1. ordered Zn0.5Hg0.5S [P-4m2, No. 115]: GW (G₀W₀@PBE) calculated smallest direct gap 1.139 eV
2. AgLiGeO3 [Pmm2, No. 25], -1% [001] uniaxial strain: HSE06@PBE calculated smallest direct gap 2.555 eV
3. Na2SeO3 [P321], +2.25% biaxial strain in the (0001) plane: HSE06@PBE calculated smallest direct gap 5.698 eV
4. AlBN2 [Cm, No. 8]: HSE06@PBE calculated smallest direct gap 4.056 eV
5. α-quartz GeO2: PBE calculated smallest direct gap 3.291 eV; vs lab value: band gap = 6.6 eV (hexagonal, quartz type)
6. ordered CsCl0.25Br0.75 [Cmmm, No. 65], (001) in-plane biaxial strain of -1.5%: HSE06@PBE calculated smallest direct gap 5.557 eV
7. rock-salt KH: GW (G₀W₀@PBE) calculated smallest direct gap 6.121 eV
8. LiBS2 [R3m, No. 160]: GW (G₀W₀@PBE) calculated smallest direct gap 2.315 eV
9. In2Pb2Se5 [P-3m1, No. 164], with the lattice vectors of Pb2Bi2Se5: GW (G₀W₀@PBEsol) calculated smallest direct gap 0.614 eV
10. ZnCdMgO3 [P3m1, No. 156], +3% [0001] uniaxial strain: GW (G₀W₀@PBE) calculated smallest direct gap 1.049 eV
11. AgNaF2 [P3m1, No. 156]: HSE06@PBE calculated smallest direct gap 2.740 eV
12. Sn3HfSe8 [P-3m1, No. 164]: PBE (remark: doubtful: the gap is so narrow that the bands may be crossed or inverted) calculated smallest direct gap 0.206 eV
13. MgZn5O6 [Cm], +3.6% uniaxial strain along [001]: HSE06@PBE calculated smallest direct gap 2.723 eV
14. Ti2SnBa3O9 [P4/mmm, No. 123], under an applied pressure of 15 GPa: HSE06 calculated smallest direct gap 3.458 eV
15. AlAgO2 [P6_3/mmc, No. 194], (0001) in-plane biaxial strain of +0.5%: PBEsol+D3(BJ) calculated smallest direct gap 2.658 eV
16. NbTaLi2O6 [C2, No. 5], +3% [001] uniaxial strain: PW91 calculated smallest direct gap 3.984 eV